First-principles data

Ga diffusing along the Σ11 (113)[1-10] STGB of fcc Cu / r2SCAN (remark: this method missed its lab check) / migration energy of the Ga–vacancy pair on Cu sites along [1-10] 0.38 eV / migration energy of the Ga–vacancy pair on Cu sites along [33-2] 0.86 eV / diffusion barrier of the Ga interstitial or interstitialcy along [1-10] 0.62 eV / diffusion barrier of the Ga interstitial or interstitialcy along [33-2] 0.84 eV